Computed values

| Compound | Symmetry | Functional | ΔHf [eV atom⁻¹] |
|---|---|---|---|
| Be2B2O5 | Ima2 | r2SCAN | -2.75 |
| Ru4SeS7 | R3 | r2SCAN | -0.67 |
| Mn5Si2 | Ibam | r2SCAN | -0.27 |
| AlGaNa2Te4 | I-42m | r²SCAN+rVV10 | -0.76 |
| Pt6Ru3Ti7N3 | Pm-3m | r2SCAN | -1.15 |
| V16PdAg8Ca3O48 | P4 | r²SCANh | -2.23 |
| type-II clathrate Na2CsSi17 | - | r2SCAN | -0.05 |
| Ta3Hg2C2 | R-3m | r2SCAN | -0.35 |